Relaxed structures from a DFT study of these cases:
- (1,3-cyclohexadiene)(p-cymene)ruthenium adsorbed on a full inhibitor layer of acetylacetone (enol) (bound by Hacac → C5H7O2* + ½ H2; 3.4 per nm²) on bare TiN(100)
- the reaction [C5H7O2]* + Ru(cymene)(chd) → [C5H7O2]Ru(cymene)* + chd (Ru(cymene)(chd) = (1,3-cyclohexadiene)(p-cymene)ruthenium) at a full inhibitor layer of acetylacetone (enol) (bound by Hacac → C5H7O2* + ½ H2; 3.4 per nm²) on bare TiN(100)
- the reaction Ru(cymene)(chd) → Ru(cymene)* + chd* (Ru(cymene)(chd) = (1,3-cyclohexadiene)(p-cymene)ruthenium) at a full inhibitor layer of acetylacetone (enol) (bound by Hacac → C5H7O2* + ½ H2; 3.4 per nm²) on bare TiN(100)
- the reaction Ru(cymene)(chd) → Ru(chd)* + cymene* (Ru(cymene)(chd) = (1,3-cyclohexadiene)(p-cymene)ruthenium) at a full inhibitor layer of acetylacetone (enol) (bound by Hacac → C5H7O2* + ½ H2; 3.4 per nm²) on bare TiN(100)
- (1,3-cyclohexadiene)(p-cymene)ruthenium adsorbed on a full inhibitor layer of acetylacetone (enol) (bound by Hacac → C5H7O2* + ½ H2; 3.4 per nm²), less one molecule per cell, on bare TiN(100)
- the reaction [C5H7O2]* + Ru(cymene)(chd) → [C5H7O2]Ru(cymene)* + chd (Ru(cymene)(chd) = (1,3-cyclohexadiene)(p-cymene)ruthenium) at a full inhibitor layer of acetylacetone (enol) (bound by Hacac → C5H7O2* + ½ H2; 3.4 per nm²), less one molecule per cell, on bare TiN(100)
- the reaction Ru(cymene)(chd) → Ru(cymene)* + chd* (Ru(cymene)(chd) = (1,3-cyclohexadiene)(p-cymene)ruthenium) at a full inhibitor layer of acetylacetone (enol) (bound by Hacac → C5H7O2* + ½ H2; 3.4 per nm²), less one molecule per cell, on bare TiN(100)
- the reaction Ru(cymene)(chd) → Ru(chd)* + cymene* (Ru(cymene)(chd) = (1,3-cyclohexadiene)(p-cymene)ruthenium) at a full inhibitor layer of acetylacetone (enol) (bound by Hacac → C5H7O2* + ½ H2; 3.4 per nm²), less one molecule per cell, on bare TiN(100)

They can include metastable forms and reference structures, such as a clean host or a free molecule. Learned potentials proposed many of the starting structures, and made any amorphous part.

A slab (C41H57N80O10RuTi80), relaxed in r2SCAN+rVV10 with the first 80 atoms held:
269
Lattice="13.3585 0 0 0 13.3585 0 0 0 30" pbc="T T F"
N 0 0 6
N 6.679 0 6
Ti 4.676 0.668 6
Ti 11.355 0.668 6
N 2.672 1.336 6
N 9.351 1.336 6
Ti 0.668 2.004 6
Ti 7.347 2.004 6
N 5.343 2.672 6
N 12.023 2.672 6
Ti 3.34 3.34 6
Ti 10.019 3.34 6
N 1.336 4.008 6
N 8.015 4.008 6
Ti 6.011 4.676 6
Ti 12.691 4.676 6
N 4.008 5.343 6
N 10.687 5.343 6
Ti 2.004 6.011 6
Ti 8.683 6.011 6
N 0 6.679 6
N 6.679 6.679 6
Ti 4.676 7.347 6
Ti 11.355 7.347 6
N 2.672 8.015 6
N 9.351 8.015 6
Ti 0.668 8.683 6
Ti 7.347 8.683 6
N 5.343 9.351 6
N 12.023 9.351 6
Ti 3.34 10.019 6
Ti 10.019 10.019 6
N 1.336 10.687 6
N 8.015 10.687 6
Ti 6.011 11.355 6
Ti 12.691 11.355 6
N 4.008 12.023 6
N 10.687 12.023 6
Ti 2.004 12.691 6
Ti 8.683 12.691 6
Ti 0 0 8.112
Ti 6.679 0 8.112
N 4.676 0.668 8.112
N 11.355 0.668 8.112
Ti 2.672 1.336 8.112
Ti 9.351 1.336 8.112
N 0.668 2.004 8.112
N 7.347 2.004 8.112
Ti 5.343 2.672 8.112
Ti 12.023 2.672 8.112
N 3.34 3.34 8.112
N 10.019 3.34 8.112
Ti 1.336 4.008 8.112
Ti 8.015 4.008 8.112
N 6.011 4.676 8.112
N 12.691 4.676 8.112
Ti 4.008 5.343 8.112
Ti 10.687 5.343 8.112
N 2.004 6.011 8.112
N 8.683 6.011 8.112
Ti 0 6.679 8.112
Ti 6.679 6.679 8.112
N 4.676 7.347 8.112
N 11.355 7.347 8.112
Ti 2.672 8.015 8.112
Ti 9.351 8.015 8.112
N 0.668 8.683 8.112
N 7.347 8.683 8.112
Ti 5.343 9.351 8.112
Ti 12.023 9.351 8.112
N 3.34 10.019 8.112
N 10.019 10.019 8.112
Ti 1.336 10.687 8.112
Ti 8.015 10.687 8.112
N 6.011 11.355 8.112
N 12.691 11.355 8.112
Ti 4.008 12.023 8.112
Ti 10.687 12.023 8.112
N 2.004 12.691 8.112
N 8.683 12.691 8.112
N 0.001 0.001 10.242
N 6.678 0.005 10.244
Ti 4.64 0.662 10.223
Ti 11.318 0.651 10.224
Ti 0.701 2.004 10.228
Ti 7.378 2.01 10.234
N 5.342 2.675 10.241
N 12.021 2.668 10.237
Ti 3.309 3.336 10.234
Ti 9.987 3.329 10.231
Ti 6.044 4.695 10.225
Ti 12.724 4.682 10.214
N 4.007 5.342 10.247
N 10.687 5.337 10.238
Ti 1.981 6.023 10.231
Ti 8.655 5.998 10.214
Ti 11.378 7.34 10.22
Ti 4.67 7.352 10.235
N 9.359 8.014 10.233
Ti 0.695 8.674 10.229
Ti 7.342 8.656 10.205
N 12.03 9.349 10.236
N 5.339 9.352 10.239
Ti 3.32 10.029 10.23
Ti 10.026 10.048 10.207
N 8.009 10.689 10.236
Ti 12.699 11.349 10.229
Ti 5.988 11.362 10.225
Ti 2.033 12.681 10.23
Ti 8.711 12.707 10.219
N 2.672 1.334 10.268
N 9.351 1.337 10.269
N 1.336 4.01 10.264
N 8.012 4.006 10.263
N 0 6.684 10.26
N 6.671 6.682 10.257
N 2.678 8.015 10.27
N 1.334 10.687 10.266
N 4.01 12.019 10.264
N 10.695 12.021 10.256
Ti 5.339 2.676 12.213
Ti 12.012 2.669 12.206
Ti 10.683 5.346 12.215
Ti 4.008 5.357 12.229
Ti 9.352 8.018 12.206
Ti 5.353 9.347 12.225
Ti 12.02 9.351 12.22
Ti 8.019 10.683 12.209
Ti 13.355 13.347 12.218
Ti 6.679 13.354 12.22
N 4.699 0.677 12.328
N 11.379 0.67 12.33
N 0.648 1.994 12.335
N 7.328 1.996 12.35
N 5.986 4.675 12.326
N 12.661 4.669 12.296
N 2.016 6.005 12.322
N 8.709 6.025 12.319
N 4.68 7.347 12.346
N 11.332 7.352 12.345
N 0.655 8.684 12.306
N 7.361 8.704 12.329
N 3.357 10.012 12.306
N 10.013 9.994 12.337
N 12.69 11.351 12.328
N 1.99 12.696 12.31
N 8.663 12.679 12.324
Ti 2.67 1.33 12.428
Ti 9.357 1.325 12.434
N 3.352 3.355 12.365
N 10.036 3.352 12.36
Ti 1.335 3.999 12.387
Ti 8.021 4.005 12.396
Ti 0.01 6.676 12.388
Ti 6.704 6.681 12.401
Ti 2.681 8.025 12.438
Ti 1.342 10.683 12.427
N 6.038 11.346 12.356
Ti 4.007 12.024 12.417
Ti 10.684 12.018 12.406
O 2.769 1.284 14.415
O 9.483 1.258 14.425
O 1.007 4.095 14.403
O 7.775 4.179 14.388
O 13.244 6.686 14.387
O 6.768 6.825 14.404
O 2.61 8.068 14.399
O 1.335 10.658 14.38
O 4.032 12.042 14.378
O 10.633 11.968 14.36
H 12.128 2.102 14.877
H 5.525 2.39 14.926
H 0.491 1.759 15.136
C 0.004 3.851 15.141
H 7.18 1.903 15.281
C 6.859 4.026 15.254
C 12.535 6.198 15.322
H 10.846 7.479 15.32
C 13.028 2.408 15.433
C 6.406 2.622 15.543
C 6.311 6.437 15.523
C 3.253 1.288 15.591
C 2.126 8.051 15.576
C 1.244 10.404 15.62
C 10.528 12.091 15.618
C 4.226 12.33 15.594
C 9.773 1.121 15.653
C 12.534 4.847 15.688
H 1.936 5.943 15.676
H 3.28 3.418 15.76
H 9.586 3.237 15.917
C 6.248 5.096 15.927
H 4.924 8.002 15.898
C 11.633 7.171 16.02
H 5.777 10.92 15.99
H 13.343 12.092 16.007
H 11.75 10.402 16.081
C 3.917 0.206 16.184
C 1.535 9.16 16.201
H 10.028 10.105 16.178
C 2.267 6.756 16.327
H 12.215 8.065 16.255
C 10.186 13.282 16.262
C 3.065 2.551 16.39
H 11.809 4.537 16.432
C 5.774 7.531 16.402
H 4.161 10.373 16.423
C 10.805 10.842 16.406
C 4.829 11.239 16.434
C 9.634 2.339 16.532
H 12.778 2.261 16.486
H 6.543 8.3 16.509
C 0.805 11.553 16.488
H 6.082 2.493 16.576
H 3.318 6.573 16.562
H 1.636 12.26 16.579
H 2.022 2.647 16.7
H 5.66 4.866 16.808
H 11.183 6.78 16.93
H 8.716 2.279 17.125
H 4.208 0.33 17.22
H 10.463 2.401 17.237
H 8.99 8.356 17.188
H 3.692 2.569 17.281
H 1.691 6.749 17.252
H 1.291 9.049 17.251
H 10.264 13.294 17.343
H 5.478 7.184 17.391
H 10.828 11.008 17.483
H 0.505 11.232 17.486
H 4.996 11.552 17.464
H 9.241 5.948 17.735
H 8.457 10.663 17.868
C 8.68 8.003 18.166
H 11.886 9.054 18.294
H 7.533 3.99 18.387
H 6.801 10.468 18.435
C 8.848 6.624 18.483
H 12.873 6.786 18.589
H 10.145 4.162 18.654
C 7.851 10.344 18.716
C 8.117 8.918 19.085
C 11.859 8.546 19.255
C 12.919 7.479 19.434
H 0.563 7.931 19.403
C 7.475 3.915 19.476
H 8.05 11.014 19.554
C 9.981 4.09 19.73
H 7.512 2.858 19.752
H 6.509 4.318 19.786
C 8.507 6.148 19.767
H 10.024 3.033 20
Ru 9.922 7.89 19.983
C 8.632 4.685 20.122
H 10.791 4.62 20.229
H 11.202 10.398 20.303
C 7.821 8.441 20.387
C 11.428 9.338 20.368
H 12.681 5.651 20.585
C 8 7.074 20.719
C 12.701 6.731 20.753
H 7.446 9.13 21.135
H 8.532 4.609 21.21
H 0.175 6.913 21.446
C 11.402 7.181 21.397
C 11.162 8.587 21.55
H 7.785 6.732 21.724
H 11.046 6.546 22.208
H 10.733 9.044 22.435

A slab (C35H49N80O10RuTi80), relaxed in r2SCAN+rVV10 with the first 80 atoms held:
255
Lattice="13.3585 0 0 0 13.3585 0 0 0 30" pbc="T T F"
N 0 0 6
N 6.679 0 6
Ti 4.676 0.668 6
Ti 11.355 0.668 6
N 2.672 1.336 6
N 9.351 1.336 6
Ti 0.668 2.004 6
Ti 7.347 2.004 6
N 5.343 2.672 6
N 12.023 2.672 6
Ti 3.34 3.34 6
Ti 10.019 3.34 6
N 1.336 4.008 6
N 8.015 4.008 6
Ti 6.011 4.676 6
Ti 12.691 4.676 6
N 4.008 5.343 6
N 10.687 5.343 6
Ti 2.004 6.011 6
Ti 8.683 6.011 6
N 0 6.679 6
N 6.679 6.679 6
Ti 4.676 7.347 6
Ti 11.355 7.347 6
N 2.672 8.015 6
N 9.351 8.015 6
Ti 0.668 8.683 6
Ti 7.347 8.683 6
N 5.343 9.351 6
N 12.023 9.351 6
Ti 3.34 10.019 6
Ti 10.019 10.019 6
N 1.336 10.687 6
N 8.015 10.687 6
Ti 6.011 11.355 6
Ti 12.691 11.355 6
N 4.008 12.023 6
N 10.687 12.023 6
Ti 2.004 12.691 6
Ti 8.683 12.691 6
Ti 0 0 8.112
Ti 6.679 0 8.112
N 4.676 0.668 8.112
N 11.355 0.668 8.112
Ti 2.672 1.336 8.112
Ti 9.351 1.336 8.112
N 0.668 2.004 8.112
N 7.347 2.004 8.112
Ti 5.343 2.672 8.112
Ti 12.023 2.672 8.112
N 3.34 3.34 8.112
N 10.019 3.34 8.112
Ti 1.336 4.008 8.112
Ti 8.015 4.008 8.112
N 6.011 4.676 8.112
N 12.691 4.676 8.112
Ti 4.008 5.343 8.112
Ti 10.687 5.343 8.112
N 2.004 6.011 8.112
N 8.683 6.011 8.112
Ti 0 6.679 8.112
Ti 6.679 6.679 8.112
N 4.676 7.347 8.112
N 11.355 7.347 8.112
Ti 2.672 8.015 8.112
Ti 9.351 8.015 8.112
N 0.668 8.683 8.112
N 7.347 8.683 8.112
Ti 5.343 9.351 8.112
Ti 12.023 9.351 8.112
N 3.34 10.019 8.112
N 10.019 10.019 8.112
Ti 1.336 10.687 8.112
Ti 8.015 10.687 8.112
N 6.011 11.355 8.112
N 12.691 11.355 8.112
Ti 4.008 12.023 8.112
Ti 10.687 12.023 8.112
N 2.004 12.691 8.112
N 8.683 12.691 8.112
N -0.001 0.003 10.241
N 6.676 0.005 10.243
Ti 4.638 0.662 10.226
Ti 11.32 0.657 10.226
Ti 0.697 2.011 10.227
Ti 7.374 2.008 10.232
N 5.339 2.674 10.245
N 12.021 2.669 10.233
Ti 3.307 3.334 10.236
Ti 9.993 3.335 10.235
Ti 6.043 4.693 10.231
Ti 12.725 4.682 10.213
N 10.69 5.337 10.247
Ti 1.982 6.019 10.231
Ti 8.658 5.997 10.222
Ti 4.685 7.345 10.228
Ti 11.379 7.335 10.231
N 9.361 8.012 10.236
Ti 0.684 8.678 10.212
Ti 7.345 8.654 10.211
N 12.027 9.348 10.231
N 5.341 9.351 10.237
Ti 3.323 10.029 10.229
Ti 10.026 10.043 10.209
N 8.009 10.688 10.235
Ti 5.989 11.363 10.22
Ti 12.69 11.353 10.222
Ti 2.028 12.684 10.232
Ti 8.711 12.705 10.22
N 2.669 1.335 10.27
N 9.349 1.339 10.265
N 1.337 4.011 10.279
N 8.013 4.004 10.261
N 4.008 5.34 10.251
N 0.003 6.685 10.259
N 6.677 6.678 10.264
N 2.681 8.015 10.254
N 1.333 10.689 10.26
N 4.007 12.02 10.265
N 10.691 12.022 10.258
Ti 5.338 2.671 12.219
Ti 12.01 2.661 12.213
Ti 10.698 5.345 12.24
Ti 4.006 5.355 12.232
Ti 9.351 8.016 12.213
Ti 5.357 9.347 12.219
Ti 12.013 9.355 12.213
Ti 8.022 10.684 12.207
Ti 13.349 13.342 12.215
Ti 6.674 13.351 12.219
N 4.692 0.675 12.335
N 11.375 0.666 12.33
N 0.647 1.996 12.319
N 7.32 1.989 12.336
N 5.985 4.677 12.332
N 12.675 4.682 12.271
N 2.021 6.002 12.325
N 8.718 6.017 12.322
N 4.688 7.347 12.34
N 0.654 8.686 12.27
N 7.363 8.704 12.331
N 3.355 10.019 12.309
N 10.011 9.995 12.343
N 12.68 11.354 12.32
N 1.982 12.689 12.317
N 8.659 12.679 12.329
Ti 2.658 1.325 12.431
Ti 9.357 1.324 12.42
N 3.341 3.357 12.38
N 10.039 3.35 12.353
Ti 8.02 3.997 12.397
Ti 0.028 6.709 12.403
Ti 6.71 6.675 12.419
N 11.352 7.352 12.37
Ti 2.685 8.026 12.378
Ti 1.329 10.678 12.394
N 6.035 11.344 12.352
Ti 3.995 12.011 12.417
Ti 10.687 12.024 12.41
Ti 1.314 4.016 12.459
O 7.75 4.086 14.35
O 2.63 8.152 14.31
O 2.663 1.248 14.415
O 9.442 1.332 14.425
O 0.865 4.105 14.416
O 6.98 6.853 14.443
O 1.182 10.572 14.375
O 4.04 12.038 14.393
O 10.567 11.994 14.386
O 0.157 6.81 14.452
H 11.675 2.285 14.552
H 11.19 7.94 14.829
H 0.011 1.833 14.905
H 5.27 2.747 14.906
C 13.049 3.956 14.958
C 12.569 2.53 15.149
H 6.779 1.906 15.286
C 6.899 4.06 15.295
C 12.593 6.387 15.322
C 12.234 4.987 15.369
C 6.169 2.772 15.544
C 2.787 8.443 15.526
H 4.859 8.616 15.544
H 9.387 9.928 15.48
C 9.982 11.97 15.517
C 3.054 1.218 15.622
C 1.148 10.335 15.608
C 4.324 12.406 15.572
C 9.427 1.047 15.657
C 6.951 6.496 15.659
C 11.623 7.468 15.719
H 5.988 11.08 15.701
H 2.685 3.296 15.935
H 11.313 4.72 15.876
H 4.317 6.996 15.919
H 12.818 11.592 15.949
H 9.32 3.139 16.1
C 6.662 5.185 16.087
C 4.106 8.051 16.105
C 3.856 0.215 16.186
H 12.244 2.362 16.18
H 12.177 8.31 16.229
C 1.869 9.275 16.238
C 9.878 10.62 16.174
C 9.508 13.101 16.18
H 6.948 8.544 16.331
H 10.843 7.125 16.396
H 10.877 10.218 16.361
C 5.214 11.482 16.361
C 2.615 2.362 16.494
C 0.387 11.317 16.455
H 0.989 12.229 16.541
C 9.296 2.192 16.634
H 5.801 2.695 16.568
Ru 0.629 7.277 16.63
C 7.253 7.558 16.682
H 4.625 10.638 16.73
H 1.558 2.24 16.75
H 2.802 5.474 16.786
H 8.338 7.584 16.835
H 6.27 5.041 17.088
H 9.319 10.649 17.108
H 4.149 0.363 17.218
H 8.354 2.122 17.185
H 4.199 8.281 17.163
H 5.679 11.979 17.212
H 9.243 12.981 17.225
H 0.499 4.544 17.28
H 2.088 9.436 17.289
H 10.098 2.155 17.376
H 3.187 2.416 17.419
C 2.154 6.03 17.46
H 0.178 10.936 17.455
H 6.794 7.342 17.647
C 0.837 5.484 17.698
H 11.481 5.269 18.091
H 4.793 6.306 18.107
C 13.321 6.348 18.406
C 2.796 6.735 18.602
C 0.583 7.617 18.739
C 11.913 6.004 18.772
H 11.282 6.895 18.779
H 3.715 4.213 18.89
C 4.182 6.338 19.018
H 13.282 8.383 19.143
C 1.972 7.582 19.24
C 4.172 4.914 19.59
H 4.846 8.326 19.599
H 5.189 4.574 19.803
H 11.888 5.582 19.782
C 4.829 7.309 19.996
H 2.254 8.151 20.119
H 5.856 7.008 20.211
H 3.597 4.884 20.519
H 4.286 7.328 20.945
